{"formula": "amorphous InGaZnO4 of low density (5.53 g/cm³)", "case": "Ga atom (bonded to 4 O; 3.53 Å from the defect) at an O vacancy holding one H (charge +1; as H on metal; the missing O was bonded to 1 In and 2 Ga; nearest metals Ga at 1.7 Å, In at 2.2 Å, Ga at 2.5 Å, Zn at 3.0 Å and Ga at 3.5 Å)", "xc": "r²SCAN", "remark": "not checked against measurements; a learned potential made the glass; without the cell's charged background, about 0.2 eV higher per unit of positive charge; with the core hole its sign may differ", "Ga 1s binding energy shift without final-state effects, relative to the Ga average in the defect-free film [eV]": -0.29, "initial-state chemical shift of the Ga 1s XPS binding energy from the same atom's defect-free value [eV]": 0.01}